DFT results

| Formula | Symmetry | System | Functional | Result |
|---|---|---|---|---|
| Fe3Co4Ni2Si3 | P-3m1, no. 164 | - | optB88-vdW | near-Fermi-level density of states (DOS, window half-width ≈ 0.4 eV) 0.959 states/eV per atom; spin polarization near the Fermi level -52.00 %; largest local magnetic moment (spin contribution) 2.718 μ_B |
| HfWN2 | C2/m, no. 12 | - | r²SCAN | near-Fermi-level density of states (DOS, window half-width ≈ 0.4 eV) 0.303 states/eV per atom |
| Ni3S4 | Fd-3m, no. 227 | - | RPBE | near-Fermi-level density of states (DOS, window half-width ≈ 0.4 eV) 0.561 states/eV per atom |
| TiMo2NbS8 | P3m1, no. 156 | -3% uniaxial strain along [1-100], other dimensions held | r2SCAN+rVV10 | near-Fermi-level density of states (DOS, window half-width ≈ 0.4 eV) 0.260 states/eV per atom |